Simulation summary

crystal & space group & system & functional & distance between Pb and its 6 nearest O neighbours [Å] & Pb–O stretching force constant for the 6 nearest O neighbors [eV/Å²] \\
\hline
MgO & Fm$\bar{3}$m & Pb at the Mg position (Pb$_{Mg}$), charge +2 & r²SCAN & 2.14 & 8.9 \\